Calculated properties

With MACE-MPA-0 (machine-learned potential), we obtain for PdAuSn8 [C222] a volume of 25 Å^3/atom.